| Formula | Symmetry | Theory | Formation energy [eV/atom] |
|---|---|---|---|
| GaAlRh2Ir2Ca4 | C2, monoclinic | r²SCAN | -0.66 |
| Ba3TcO6 | C2/m | GGA-PBEsol | -2.41 |